Computed values

At the r²SCAN level, an O atom (of a hydroxyl; neighbours Zn at 1.99 Å (which has 4 O), In at 2.17 Å (6 O), Ga at 2.27 Å (5 O); H at 0.982 Å; 0.98 Å from the defect) at interstitial H (charge +1; as a hydroxyl; nearest metals Zn at 2.3 Å, Ga at 2.6 Å, Ga at 2.7 Å, In at 2.9 Å and Zn at 2.9 Å) in amorphous indium gallium zinc oxide with an atomic ratio of In:Ga:Zn = 1:1:4 (remark: such values missed their lab check; a learned potential made the glass) shows a ¹⁷O NMR quadrupolar coupling parameter C_Q of -4.96 MHz and an EFG asymmetry parameter η of 0.50.
At the LAK on r2SCAN geometries level, an O atom (bonded to 2 In and 2 Zn; 2.59 Å from the defect) at an O vacancy holding one H (charge -1; as H on metal; the missing O was bonded to 1 Ga and 3 Zn; nearest metals Ga at 1.8 Å, Zn at 2.0 Å, Zn at 2.0 Å, Zn at 2.6 Å and In at 3.3 Å) in amorphous In-Ga-Zn oxide (In:Ga:Zn = 1:3:6) (remark: such values missed their lab check; a learned potential made the glass; it may ionize in a larger cell; metals trap two of the electrons, and in HSE06 such forms are almost never as stable as charge +1; the sign means little, as η is near 1) shows a ¹⁷O NMR quadrupolar coupling parameter C_Q of -1.93 MHz.
According to LAK on r2SCAN geometries, an O atom (bonded to 2 In and 2 Ga at 1.87 to 2.47 Å) in a-In-Ga-O (cation ratio In:Ga = 2:1) (defect-free, melt-quenched sample 3) (remark: such values missed their lab check; a learned potential made the glass; the sign means little, as η is near 1) has a ¹⁷O NMR quadrupolar coupling parameter C_Q of -3.21 MHz.
According to r²SCAN, an O atom (bonded to 2 Ga and 2 Zn; to 1 Ga and 2 Zn without the defect; 3.30 Å from the defect) at interstitial H (charge -1; as a hydroxyl; nearest metals Zn at 2.2 Å, Zn at 2.3 Å, Ga at 2.4 Å, Ga at 2.5 Å and Zn at 2.6 Å) in a-Ga-Zn-O (cation ratio Ga:Zn = 1:1) (remark: such values missed their lab check; a learned potential made the glass; metals trap two of the electrons; includes a lasting rearrangement of the glass) has a ¹⁷O NMR quadrupolar coupling parameter C_Q of -1.86 MHz and an EFG asymmetry parameter η of 0.36.
At the LAK on r2SCAN geometries level, an O atom (bonded to 1 Ga and 2 Zn at 1.83 to 1.98 Å) in amorphous indium gallium zinc oxide with an atomic ratio of In:Ga:Zn = 2:3:1 (defect-free, melt-quenched sample 8) (remark: such values missed their lab check; a learned potential made the glass) shows a ¹⁷O NMR quadrupolar coupling parameter C_Q of 3.46 MHz.
At the HSE06 on r2SCAN geometries level, an O atom (bonded to 4 In; 3.91 Å from the defect) at an O vacancy holding two H (charge 0; as two H on metals; the missing O was bonded to 3 In; nearest metals In at 1.8 Å, In at 2.2 Å, In at 2.3 Å, In at 3.1 Å and In at 3.3 Å) in amorphous In-Zn oxide (In:Zn = 5:1) (remark: such values missed their lab check; a learned potential made the glass; includes a lasting rearrangement of the glass) shows a ¹⁷O NMR quadrupolar coupling parameter C_Q of 2.81 MHz.
According to LAK on r2SCAN geometries, an O atom (bonded to 4 Zn; 3.40 Å from the defect) at an O vacancy holding two H (charge 0; as two H on metals; the missing O was bonded to 1 Ga and 3 Zn; nearest metals Ga at 1.6 Å, Zn at 2.1 Å, Zn at 2.2 Å, Zn at 3.0 Å and Zn at 3.5 Å) in a-Ga-Zn-O (cation ratio Ga:Zn = 1:5) (remark: such values missed their lab check; a learned potential made the glass; includes a lasting rearrangement of the glass) has a ¹⁷O NMR quadrupolar coupling parameter C_Q of 4.02 MHz.
At the HSE06 on r2SCAN geometries level, an O atom (bonded to 1 Ga and 2 Zn; 3.92 Å from the defect) at an O vacancy (charge +2; the missing O was bonded to 3 Ga; nearest metals Ga at 2.0 Å, Ga at 2.2 Å, Ga at 2.2 Å, Ga at 3.1 Å and Ga at 3.6 Å) in a-Ga-Zn-O (cation ratio Ga:Zn = 5:1) (remark: such values missed their lab check; a learned potential made the glass) shows a ¹⁷O NMR quadrupolar coupling parameter C_Q of 5.42 MHz.
According to r2SCAN with semicore states, an O atom (bonded to 1 Ga and 3 Zn at 1.91 to 2.21 Å) in a-Ga-Zn-O (cation ratio Ga:Zn = 1:2) (defect-free, melt-quenched sample 5) (remark: such values missed their lab check; a learned potential made the glass) has a ¹⁷O NMR quadrupolar coupling parameter C_Q of 3.39 MHz.
At the LAK on r2SCAN geometries level, an O atom (bonded to 1 In, 1 Ga and 2 Zn at 1.85 to 2.41 Å) in amorphous In-Ga-Zn oxide (In:Ga:Zn = 1:4:1) (defect-free, quenched sample 4) (remark: such values missed their lab check; a learned potential made the glass) shows a ¹⁷O NMR quadrupolar coupling parameter C_Q of 3.28 MHz.
According to r²SCAN, an O atom (bonded to 3 In; to 4 In without the defect; 2.98 Å from the defect) at an O vacancy holding one H (charge -1; as H on metal; the missing O was bonded to 2 In and 2 Zn; nearest metals Zn at 1.7 Å, Zn at 2.0 Å, In at 2.1 Å, In at 2.1 Å and In at 3.1 Å) in amorphous In-Ga-Zn oxide (In:Ga:Zn = 1:1:2) (remark: such values missed their lab check; a learned potential made the glass; it may ionize in a larger cell; metals trap two of the electrons, and in HSE06 such forms are almost never as stable as charge +1) has a ¹⁷O NMR quadrupolar coupling parameter C_Q of 5.51 MHz and an EFG asymmetry parameter η of 0.55.
At the HSE06 on r2SCAN geometries level, an O atom (bonded to 1 In and 3 Zn; 3.16 Å from the defect) at an O vacancy holding two H (charge 0; as two H on metals; the missing O was bonded to 4 Zn; nearest metals Zn at 1.7 Å, Zn at 2.0 Å, Zn at 2.5 Å, Zn at 3.1 Å and Zn at 3.4 Å) in a-In-Zn-O (cation ratio In:Zn = 1:3) (remark: such values missed their lab check; a learned potential made the glass; includes a lasting rearrangement of the glass) shows a ¹⁷O NMR quadrupolar coupling parameter C_Q of -3.23 MHz.
At the r²SCAN level, an O atom (bonded to 3 Ga; to 3 Ga and 1 Zn without the defect; 3.93 Å from the defect) at an O vacancy with one H 2.4 Å away (charge -1; as H on metal; the missing O was bonded to 3 Ga; the metals nearest to the vacant site are Ga at 1.4 Å, Zn at 2.0 Å, Ga at 2.3 Å, Zn at 3.0 Å and Ga at 3.2 Å) in amorphous indium gallium zinc oxide with an atomic ratio of In:Ga:Zn = 1:2:1 (remark: such values missed their lab check; a learned potential made the glass; metals trap two of the electrons, and in HSE06 such forms are almost never as stable as charge +1) shows a ¹⁷O NMR quadrupolar coupling parameter C_Q of 3.95 MHz and an EFG asymmetry parameter η of 0.83.
At the LAK on r2SCAN geometries level, an O atom (bonded to 3 Ga at 1.87 to 1.90 Å) in amorphous indium gallium zinc oxide with an atomic ratio of In:Ga:Zn = 3:2:1 (defect-free, melt-quenched sample 7) (remark: such values missed their lab check; a learned potential made the glass) shows a ¹⁷O NMR quadrupolar coupling parameter C_Q of 4.35 MHz.
According to HSE06 on r2SCAN geometries, an O atom (bonded to 2 In and 2 Zn; 2.95 Å from the defect) at interstitial H (charge -1; as H on metal; nearest metals Zn at 1.6 Å, Zn at 2.4 Å, In at 2.7 Å, In at 3.3 Å and In at 3.4 Å) in a-In-Zn-O (cation ratio In:Zn = 2:1) (remark: such values missed their lab check; a learned potential made the glass; usually not the lowest form at this charge) has a ¹⁷O NMR quadrupolar coupling parameter C_Q of -2.22 MHz.
According to HSE06 on r2SCAN geometries, an O atom (bonded to 2 In and 2 Ga; 3.15 Å from the defect) at interstitial H (charge -1; as a hydroxyl; nearest metals Ga at 2.6 Å, In at 2.7 Å, Ga at 2.8 Å, Ga at 2.9 Å and Ga at 3.2 Å) in a-In-Ga-O (cation ratio In:Ga = 1:5) (remark: such values missed their lab check; a learned potential made the glass; metals trap two of the electrons, and in HSE06 such forms are almost never as stable as charge +1; includes a lasting rearrangement of the glass) has a ¹⁷O NMR quadrupolar coupling parameter C_Q of -1.42 MHz.
At the r²SCAN level, an O atom (bonded to 3 Ga; 3.14 Å from the defect) at an O vacancy (charge +2; the missing O was bonded to 3 Ga; nearest metals Ga at 2.2 Å, Ga at 2.6 Å, Ga at 2.6 Å, Ga at 3.1 Å and Ga at 3.2 Å) in amorphous In-Ga oxide (In:Ga = 1:2) (remark: such values missed their lab check; a learned potential made the glass; includes a lasting rearrangement of the glass) shows a ¹⁷O NMR quadrupolar coupling parameter C_Q of 5.33 MHz and an EFG asymmetry parameter η of 0.32.
At the r²SCAN level, an O atom (bonded to 3 In and 1 Zn; 2.99 Å from the defect) at interstitial H (charge +1; as a hydroxyl; nearest metals In at 2.5 Å, In at 2.7 Å, In at 2.8 Å, Zn at 2.9 Å and Zn at 3.1 Å) in amorphous In-Ga-Zn oxide (In:Ga:Zn = 2:1:3) (remark: such values missed their lab check; a learned potential made the glass) shows a ¹⁷O NMR quadrupolar coupling parameter C_Q of 4.26 MHz and an EFG asymmetry parameter η of 0.80.
According to r2SCAN with semicore states, an O atom (bonded to 3 In at 2.11 to 2.13 Å) in a-In-Zn-O (cation ratio In:Zn = 1:1) (defect-free, melt-quenched sample 5) (remark: such values missed their lab check; a learned potential made the glass) has a ¹⁷O NMR quadrupolar coupling parameter C_Q of 3.57 MHz.
At the HSE06 on r2SCAN geometries level, an O atom (bonded to 2 Ga and 1 Zn; 2.79 Å from the defect) at an O vacancy holding one H (charge +1; as H on metal; the missing O was bonded to 2 Ga and 1 Zn; nearest metals Ga at 1.7 Å, Zn at 1.8 Å, Ga at 3.0 Å, Zn at 3.3 Å and Ga at 3.5 Å) in amorphous Ga-Zn oxide (Ga:Zn = 2:1) (remark: such values missed their lab check; a learned potential made the glass) shows a ¹⁷O NMR quadrupolar coupling parameter C_Q of 5.50 MHz.
At the r²SCAN level, an O atom (bonded to 3 In; 2.86 Å from the defect) at interstitial H (charge -1; as H on metal; nearest metals Ga at 1.8 Å, In at 1.9 Å, Zn at 3.0 Å, In at 3.4 Å and In at 3.4 Å) in amorphous indium gallium zinc oxide with an atomic ratio of In:Ga:Zn = 3:1:1 (remark: such values missed their lab check; a learned potential made the glass; usually not the lowest form at this charge) shows a ¹⁷O NMR quadrupolar coupling parameter C_Q of 4.93 MHz and an EFG asymmetry parameter η of 0.78.
According to LAK on r2SCAN geometries, an O atom (neighbours Ga at 2.07 Å (which has 4 O), In at 2.16 Å (4 O), In at 2.18 Å (5 O), Zn at 2.18 Å (5 O); 2.15 Å from the defect) at an O vacancy (charge 0; the missing O was bonded to 2 In and 1 Ga; nearest metals In at 1.6 Å, Ga at 1.7 Å, In at 2.4 Å, Zn at 3.3 Å and In at 3.6 Å) in amorphous In-Ga-Zn oxide (In:Ga:Zn = 5:1:6) (remark: such values missed their lab check; a learned potential made the glass; it may ionize in a larger cell) has a ¹⁷O NMR quadrupolar coupling parameter C_Q of -2.19 MHz and an EFG asymmetry parameter η of 0.73.
At the r²SCAN level, an O atom (bonded to 4 In; 2.78 Å from the defect) at an O vacancy holding one H (charge +1; as H on metal; the missing O was bonded to 4 In; nearest metals In at 2.3 Å, In at 2.4 Å, In at 2.5 Å, In at 2.5 Å and In at 3.0 Å) in glassy In₂O₃ (remark: such values missed their lab check; a learned potential made the glass) shows a ¹⁷O NMR quadrupolar coupling parameter C_Q of 2.10 MHz and an EFG asymmetry parameter η of 0.33.
At the HSE06 on r2SCAN geometries level, an O atom (bonded to 3 Ga; 2.67 Å from the defect) at an O vacancy with one H 2.6 Å away (charge -1; as H on metal; the missing O was bonded to 4 Ga; the metals nearest to the vacant site are Ga at 1.5 Å, Ga at 1.8 Å, Ga at 2.3 Å, Ga at 2.3 Å and Ga at 3.3 Å) in glassy Ga₂O₃ (remark: such values missed their lab check; a learned potential made the glass; metals trap two of the electrons) shows a ¹⁷O NMR quadrupolar coupling parameter C_Q of 6.34 MHz.